Ru₆NiAl₇ in No. 148, Zn incorporated on the Al sublattice (next to 1 Ni and 7 Ru), 1 in 14; r2SCAN+SOC; DOS within ~0.4 eV of EF 0.676 states/eV per atom
Ni₂AuZn in No. 123, neutral vacant Ni site, 32-atom cell; PBEsol; DOS within ~0.4 eV of EF 1.028 states/eV per atom; spin polarisation near the Fermi level -22.69 %; total spin magnetic moment of the cell 3.239 μ_B; largest single-site spin moment (m_max) 0.341 μ_B
SrAuAs in I41md, (110) surface, 4.6 Å film; HSE06; ionization energy 3.76 eV
WRh (110) surface in No. 123, 5.8 Å film; LDA (remark: doubtful: it includes the strain energy of another functional's geometry); surface energy per unit area 3.68 J/m2
ordered Hf₀.₅Zr₀.₅Pd₆In in No. 139; AM05 (remark: doubtful: it includes the strain energy of another functional's geometry); E_f -0.70 eV/atom
BaYIn₂ (110) surface in No. 123, 8.3 Å film; r²SCAN; work function φ 3.06 eV
Ti2ZrCo3 in P4/mmm; PBEsol; DOS within ~0.4 eV of EF 0.933 states/eV per atom
ScCuSnSe₂Te in No. 63, In incorporated on the Sn sublattice, 1 in 6; PBEsol; DOS within ~0.4 eV of EF 0.184 states/eV per atom
Co₄Pd (11-20) surface in No. 166, 6.3 Å film; HSE06 (remark: doubtful: the cells may be in different spin or electronic states, so their differences needn't come from the stated change); DOS within ~0.2 eV of EF 0.166 states/eV per atom; spin polarisation near the Fermi level 58.20 %; largest single-site spin moment (m_max) 2.268 μ_B
titanium monosulfide (TiS) in No. 194, (11-20) face, 4.8 Å film; r²SCAN; DOS within ~0.2 eV of EF 0.874 states/eV per atom
Ni6InGa in P4/mmm, neutral Ga-on-In antisite, 32-atom cell; r2SCAN+rVV10; DOS within ~0.4 eV of EF 0.696 states/eV per atom; spin polarisation near the Fermi level -50.70 %; total spin magnetic moment of the cell 7.446 μ_B; largest single-site spin moment (m_max) 0.440 μ_B
CaFe₂Si₂ (101) surface in No. 139, 3.6 Å film; HSE12s; magnetic moment per atom 0.80 Bohr magnetons per atom
Ag₄Cu₃ in No. 166, neutral vacant Ag site (next to 12 Ag), 28-atom cell, Cu-rich; PET-OMAD-S (machine-learned potential); energy of formation 0.90 eV
TaW₂Mo (110) surface in No. 225, 4.5 Å film; r²SCAN; DOS within ~0.2 eV of EF 0.880 states/eV per atom
nickel dioxide (NiO₂) in No. 166, ultrathin sheet, 2 layers; LDA; computed VBM–CBM gap 1.07 eV
TaNb2C3 in C2/m; MS1; DOS within ~0.4 eV of EF 0.327 states/eV per atom